Q: What does transition-state theory on optB88-vdW//r2SCAN+rVV10 give for the reaction C6H13S* + H* → HexSH at a full inhibitor layer of hexanethiol (bound by HexSH + OH* → C6H13S* + H2O; 4.2 per nm²) on non-crystalline HfO2 with 6.7 surface OH groups per square nanometer (1.19 nm² of surface per supercell) (remark: r2SCAN+rVV10 missed its lab check on layers' densities and losses; one patch of a glass that a learned potential made)?
A: The Arrhenius activation energy of the forward reaction (250 °C) is 0.26 eV, the log10 of the rate constant of the forward reaction in s⁻¹ (250 °C) is 10.4, the log10 of the reverse rate constant in s⁻¹ (250 °C) is 10.9, the Arrhenius activation energy of desorption of the gaseous product (250 °C) is 1.21 eV and the log10 of the rate constant of desorption of the gaseous product in s⁻¹ (250 °C) is 7.1.

Q: What does transition-state theory on r2SCAN+rVV10 give for the reaction C2H3O2* + H* → AcOH at a full inhibitor layer of acetic acid (bound by AcOH + OH* → C2H3O2* + H2O; 5.4 per nm²) on amorphous Al2O3 with 7.2 OH per nm² (1.11 nm² cell) (remark: this method missed its lab check on layers' densities and losses; an unconfirmed saddle; one patch of a glass that a learned potential made; the slab has a lower form; with estimated vibrations)?
A: The Arrhenius activation energy of the forward reaction (250 °C) is 1.80 eV, the log10 of the prefactor of the forward reaction in s⁻¹ (250 °C) is 13.5, the log10 of the rate constant of the forward reaction in s⁻¹ (250 °C) is -3.9 and the log10 of the reverse rate constant in s⁻¹ (250 °C) is 8.9.

Q: What does transition-state theory on r2SCAN+rVV10 give for the reaction C6H6N* + H* → aniline at a full inhibitor layer of aniline (bound by aniline + OH* → C6H6N* + H2O; 2.7 per nm²) on amorphous MoO3 slab with a surface OH density of 4.1 per nm², modeling the native oxide on molybdenum (1.46 nm² of surface per supercell) (remark: this method missed its lab check on layers' densities and losses; from a constrained structure, not a true saddle; one patch of a glass that a learned potential made; with estimated vibrations)?
A: The Arrhenius activation energy of the forward reaction (250 °C) is 0.68 eV, the log10 of the prefactor of the forward reaction in s⁻¹ (250 °C) is 13.5 and the log10 of the rate constant of the forward reaction in s⁻¹ (250 °C) is 6.9.

Q: What does transition-state theory on optB88-vdW//r2SCAN+rVV10 give for the reaction C2H5S* → C2H4 + SH* at a full inhibitor layer of ethanethiol (bound by EtSH → C2H5S* + ½ H2; 6.1 per nm²) on bare Cu(111) (1.48 nm² cell) (remark: r2SCAN+rVV10 missed its lab check on layers' densities and losses; with estimated vibrations)?
A: The Arrhenius activation energy of the forward reaction (250 °C) is 1.54 eV, the log10 of the rate constant of the forward reaction in s⁻¹ (250 °C) is -1.5, the log10 of the reverse rate constant in s⁻¹ (250 °C) is 7.2 and the log10 of the rate constant of desorption of the gaseous product in s⁻¹ (250 °C) is 13.0.

Task: estimate the transition-state theory on optB88-vdW//r2SCAN+rVV10 result for the reaction C4H10O3P* → C4H10O2P* + O* at a full inhibitor layer of butylphosphonic acid (bound by BuPO3H2 → PC4H10O3* + H*; 3.8 per nm²) on bare (001) face of TiSi2 in the C54 structure (Strukturbericht notation) (1.57 nm² of surface per supercell) (remark: r2SCAN+rVV10 missed its lab check on layers' densities and losses; a higher saddle may lie on the way; the slab has a lower form).
Answer: Arrhenius activation energy of the forward reaction (250 °C) 1.57 eV, log10 of the rate constant of the forward reaction in s⁻¹ (250 °C) -1.8 and log10 of the forward rate per site in s⁻¹, ignoring the reverse reaction (250 °C) -1.8

Q: What does transition-state theory on optB88-vdW//r2SCAN+rVV10 give for the reaction CH3S* → CH3* + S* at a full inhibitor layer of methanethiol (bound by MeSH → CH3S* + ½ H2; 8.1 per nm²) on W (110), bare (1.48 nm² of surface per supercell) (remark: r2SCAN+rVV10 missed its lab check on layers' densities and losses; a higher saddle may lie on the way; other bonds change too)?
A: The Arrhenius activation energy of the forward reaction (250 °C) is 0.88 eV, the log10 of the rate constant of the forward reaction in s⁻¹ (250 °C) is 4.6 and the log10 of the forward rate per site in s⁻¹, ignoring the reverse reaction (250 °C) is 4.6.

Task: estimate the transition-state theory on r2SCAN+rVV10 result for the reaction PC4H11O3* + PC4H10O3* → P2C8H19O5* + H2O* at a full inhibitor layer of butylphosphonic acid (bound by BuPO3H2 → PC4H10O3* + ½ H2; 5.7 per nm²) on bare Ru(0001) (1.57 nm² cell) (remark: this method missed its lab check on layers' densities and losses; a lower path may exist; other bonds change too).
Answer: Arrhenius activation energy of the forward reaction (250 °C) 1.63 eV, log10 of the prefactor of the forward reaction in s⁻¹ (250 °C) 13.4, log10 of the rate constant of the forward reaction in s⁻¹ (250 °C) -2.3 and log10 of the forward rate per site in s⁻¹, ignoring the reverse reaction (250 °C) -2.3

Q: What does transition-state theory on rev-vdW-DF2//r2SCAN+rVV10 give for the reaction C2H5O* → C2H4 + O* + H* at a full inhibitor layer of ethanol (bound by EtOH + OH* → C2H5O* + H2O; 4.5 per nm²) on hydroxylated m-ZrO2(-111), bridging OH coverage 4.5 nm⁻² (1.33 nm² of surface per supercell) (remark: r2SCAN+rVV10 missed its lab check on layers' densities and losses)?
A: The Arrhenius activation energy of the forward reaction (250 °C) is 1.64 eV, the log10 of the rate constant of the forward reaction in s⁻¹ (250 °C) is -3.0 and the log10 of the reverse rate constant in s⁻¹ (250 °C) is 5.0.